Computed values

1. SiO2 on 4H-SiC(11-20), O atom (bonded to 2 Si at 1.56 to 1.65 Å with an angle of 172°; 4.4 Å from the defect's centre; 4.6 Å into the amorphous SiO2 from the interface) at an O vacancy (charge -2; 2.0 Å into the amorphous SiO2 from the interface) in a stack: r2SCAN ΔSCF on HSE06 geometries (remark: atoms' shifts narrowly missed their lab check; one small model of the interface; its carriers may lie in a trap of the stack's own; the defect has rebonded away from its first site; not converged with the cell's size) ΔEB(O 1s) referenced to the average line position inside the a-SiO2 layer without the defect -2.01 eV
2. amorphous In-Ga mixed oxide with a molar In-to-Ga ratio of 1:2, O atom (neighbours Ga at 1.80 Å (which has 4 O), Ga at 1.86 Å (5 O), In at 2.33 Å (6 O); 2.6 Å from the defect) at an O vacancy (charge 0; the missing O was bonded to 3 Ga; nearest metals Ga at 1.6 Å, Ga at 2.0 Å, Ga at 2.1 Å, In at 3.3 Å and Ga at 3.4 Å): LAK ΔSCF on r2SCAN geometries (remark: not checked against measurements; a learned potential made the glass; includes a lasting rearrangement of the glass) O 1s core-level binding energy shift relative to the O average in the defect-free film -0.29 eV
3. monoclinic hafnium oxide, Si_Hf–Sr_Hf center, charge -2, atom: O with 1 Si at 1.66 Å, 1 Hf at 2.08 Å and 1 Sr at 2.41 Å, 1.7 Å from the defect: PBEsol ΔSCF on r2SCAN geometries (remark: such values missed their lab check) oxygen 1s core-electron binding energy minus its value at the same site in the defect-free lattice 0.10 eV, O 1s binding energy minus its site-averaged value in the defect-free lattice -0.14 eV
4. amorphous In-Ga mixed oxide with a molar In-to-Ga ratio of 2:1, O atom (neighbours Ga at 1.88 Å (which has 5 O), Ga at 1.98 Å (6 O), In at 2.18 Å (5 O), In at 2.50 Å (4 O); 2.75 Å from the defect) at an O vacancy (charge 0; the missing O was bonded to 4 In; nearest metals In at 1.6 Å, In at 2.2 Å, In at 2.2 Å, In at 2.6 Å and In at 3.6 Å): r2SCAN ΔSCF (remark: not checked against measurements; a learned potential made the glass) O 1s core-level binding energy shift relative to the O average in the defect-free film -0.05 eV
5. bare Ge(100), with buckled dimers (p(2×2)), O atom (bonded to H and C) of intact adsorbed EtCOOH, coverage 0.78 per nm²: PBEsol ΔSCF on r2SCAN+rVV10 geometries (remark: not checked against measurements; less sure, as electrons probably drifted into a level that the hole pulls down) core-level O 1s binding-energy shift (relative to O bonded to H and C in gaseous EtCOOH) -1.35 eV
6. a-HfO2-coated a-In2O3, O atom (bonded to 4 In at 2.09 to 2.30 Å; 3.8 Å from the defect's centre; 4.8 Å into the amorphous In2O3 from the interface) at an O vacancy (charge +2; 2.6 Å into the amorphous In2O3 from the interface) in a stack: r2SCAN ΔSCF on HSE06 geometries (remark: atoms' shifts narrowly missed their lab check; one small model of the interface; includes a wider rearrangement of the stack) ΔEB(O 1s) referenced to the average line position inside the a-In2O3 layer without the defect 0.94 eV
7. amorphous multicomponent oxide with In, Ga and Zn cations in a mole ratio of 4:1:1, O atom (neighbours Zn at 1.90 Å (which has 3 O), In at 2.11 Å (5 O), In at 2.14 Å (6 O), In at 2.46 Å (6 O); 2.28 Å from the defect) at an O vacancy (charge +2; the missing O was bonded to 2 In and 1 Zn; nearest metals In at 2.3 Å, Zn at 2.4 Å, In at 2.6 Å, Zn at 2.9 Å and In at 3.1 Å): HSE06 ΔSCF on r2SCAN geometries (remark: not checked against measurements; a learned potential made the glass; without the cell's charged background, about 0.2 eV higher per unit of positive charge) O 1s core-level binding energy shift relative to the O average in the defect-free film 0.07 eV
8. amorphous Al2O3 on the (-201) surface of β-Ga2O3, O atom (bonded to 2 Al at 1.78 to 1.83 Å and 1 Ga at 2.17 Å; 2.5 Å from the defect's centre; 0.9 Å into the amorphous Al2O3 from the interface) at an O vacancy (charge 0; 1.0 Å into the amorphous Al2O3 from the interface) in a stack: HSE06 ΔSCF (remark: atoms' shifts narrowly missed their lab check; one small model of the interface; the glass has partly ordered) EB(O 1s, with defect) − EB(O 1s, same atom without defect) -0.16 eV
9. amorphous In-Ga mixed oxide with a molar In-to-Ga ratio of 1:1, O atom (neighbours Ga at 1.86 Å (which has 4 O), In at 2.19 Å (5 O), In at 2.21 Å (6 O), In at 2.45 Å (6 O); 2.72 Å from the defect) at interstitial H (charge -1; as H on metal; nearest metals In at 1.8 Å, In at 2.1 Å, In at 3.1 Å, Ga at 3.3 Å and Ga at 3.3 Å): LAK ΔSCF on r2SCAN geometries (remark: not checked against measurements; a learned potential made the glass; usually not the lowest form at this charge; includes a lasting rearrangement of the glass; without the cell's charged background, about 0.2 eV higher per unit of positive charge) O 1s core-level binding energy shift relative to the O average in the defect-free film -0.03 eV
10. wurtzite zinc oxide, Cu_Zn–Ga_Zn center, charge 0, atom: O with 1 Ga at 1.83 Å, 2 Zn at 1.97 Å and 1 Cu at 2.38 Å, 1.8 Å from the defect: PBEsol ΔSCF on r2SCAN geometries (remark: such values missed their lab check) ΔBE(O 1s) vs. defect-free bulk 0.02 eV
11. amorphous In-Zn mixed oxide with a molar In-to-Zn ratio of 5:1, O atom (neighbours In at 2.06 Å (which has 4 O), In at 2.13 Å (6 O), In at 2.13 Å (6 O), In at 2.46 Å (6 O)), pristine structure from quench run 5: LAK ΔSCF on r2SCAN geometries (remark: not checked against measurements; a learned potential made the glass) O 1s core-level binding energy shift relative to the O average in the defect-free film 0.05 eV
12. amorphous In-Ga mixed oxide with a molar In-to-Ga ratio of 1:5, O atom (neighbours Ga at 1.83 Å (which has 4 O), Ga at 1.92 Å (5 O), In at 2.14 Å (5 O); 2.6 Å from the defect) at an O vacancy holding one H (charge +1; as H on metal; the missing O was bonded to 1 In and 2 Ga; nearest metals Ga at 2.0 Å, In at 2.1 Å, Ga at 3.0 Å, Ga at 3.1 Å and Ga at 3.6 Å): r2SCAN ΔSCF (remark: not checked against measurements; a learned potential made the glass; without the cell's charged background, about 0.2 eV higher per unit of positive charge) O 1s core-level binding energy shift relative to the O average in the defect-free film 0.49 eV
13. SiO2 on Si(001), O atom (bonded to 2 Si at 1.59 to 1.65 Å with an angle of 168°; 3.1 Å from the defect's centre; 1.0 Å into the Si from the interface) at a Si dangling bond (backed by three Si, a model of the Pb1 centre) with added O (charge +1; 0.8 Å into the Si from the interface) in a stack: r2SCAN ΔSCF on HSE06 geometries (remark: atoms' shifts narrowly missed their lab check; one small model of the interface; the defect has rebonded away from its first site; a final state kept from drawing electrons into an empty level; includes this model's interface dipole) ΔEB(O 1s) referenced to the average line position inside the a-SiO2 layer without the defect -0.85 eV
14. surface-hydroxylated (0001) α-Al2O3 (areal density of bridging OH = 15.3 nm⁻²), O atom (in CH3AlClO3; bonded to C and O; accepting an H bond from O) of the adsorbed product of the step O-AlMeCl* + O3 → O-AlCl(OOOMe)* (earlier: AlMe2Cl monomer binds at O-H and loses Me as CH4), adsorbed at an areal density of 0.73/nm²: PBEsol ΔSCF on r2SCAN+rVV10 geometries (remark: not checked against measurements; the product may have lower forms; less sure, as electrons probably drifted into a level that the hole pulls down) chemical shift ΔEb of the oxygen 1s binding energy relative to oxygen bonded to oxygen in O3 vapour -4.30 eV
15. HfZrO4 in Pc, La on Hf's site next to Y on Zr's site, polar orthorhombic phase, Hf and Zr in alternate (001) planes, charge 0, atom: O with 1 Zr at 2.07 Å, 1 Hf at 2.15 Å, 1 La at 2.27 Å and 1 Y at 2.30 Å, 2.3 Å from the defect: r2SCAN ΔSCF (remark: such values missed their lab check) oxygen 1s core-electron binding energy minus its value at the same site in the defect-free lattice -0.41 eV, O 1s binding energy minus its site-averaged value in the defect-free lattice -0.19 eV, initial-state O 1s binding-energy shift with respect to the corresponding site in the pristine crystal -0.44 eV, ΔEB(O 1s) due to final-state effects (vs. the same site in the pristine host) 0.03 eV
16. a-InGaZnO4 cooled at a rate of 3 × 10¹² K/s, O atom (neighbours Ga at 1.93 Å (which has 4 O), Zn at 1.93 Å (4 O), In at 2.10 Å (5 O), Zn at 2.34 Å (5 O); H at 2.04 Å; 1.78 Å from the defect) at an O vacancy with one H 3.7 Å away (charge -1; as H on metal; the missing O was bonded to 1 In, 1 Ga and 2 Zn; the metals nearest to the vacant site are Ga at 1.2 Å, Ga at 1.7 Å, Ga at 2.8 Å, Zn at 3.0 Å and In at 3.3 Å): HSE06 ΔSCF on r2SCAN geometries (remark: not checked against measurements; a learned potential made the glass; it may ionize in a larger cell; metals trap two of the electrons, and in HSE06 such forms are almost never as stable as charge +1; without the cell's charged background, about 0.2 eV higher per unit of positive charge) O 1s core-level binding energy shift relative to the O average in the defect-free film -0.75 eV